Simulation summary

Task: estimate the r2SCAN+rVV10 result for Si$_{71}$C$_{23}$O$_{6}$ glass (ρ = 2.424 g/cm³) (remark: a learned potential made the glass; this method failed its lab check; its conductivities tend to be low).
Answer: 100 K thermal conductivity by the Allen-Feldman (AF) method 0.398 W/(m·K), 150 K thermal conductivity by the Allen-Feldman (AF) method 0.560 W/(m·K), 200 K thermal conductivity by the Allen-Feldman (AF) method 0.659 W/(m·K), 250 K thermal conductivity by the Allen-Feldman (AF) method 0.720 W/(m·K), 400 K thermal conductivity by the Allen-Feldman (AF) method 0.804 W/(m·K) and 500 K thermal conductivity by the Allen-Feldman (AF) method 0.827 W/(m·K)